DFT results

r2SCAN run on iron cobalt arsenide FeCoAs₆ (C2/m, No. 12) finished: volume = 17.6 Å³/atom
r2SCAN run on scandium aluminum silicide Sc₃AlSi₂ (Immm, No. 71) finished: interband ε2 (0.5 eV) = 25, interband ε2 (0.75 eV) = 25, interband ε2 (1 eV) = 24, interband ε2 (1.25 eV) = 19, interband ε2 (1.5 eV) = 25, interband ε2 (2 eV) = 15
r2SCAN run on silver palladium ruthenium fluoride Ag₂PdRuF₈ (P-1, No. 2) finished: hole mass (at 8° from [1−10]) = 4.6 m_e, hole mass (at 9° from the normal to the ab plane) = 13 m_e
r2SCAN run on strontium palladium platinum silicide SrPdPt₂Si₂ (P-3m1, No. 164) finished: states at the Fermi level per eV per atom of its element (Sr 4d) = 0.40, states at the Fermi level per eV per atom of its element (Pd 4d) = 0.25, states at the Fermi level per eV per atom of its element (Pt 5d) = 0.24, states at the Fermi level per eV per atom of its element (Si 3p) = 0.42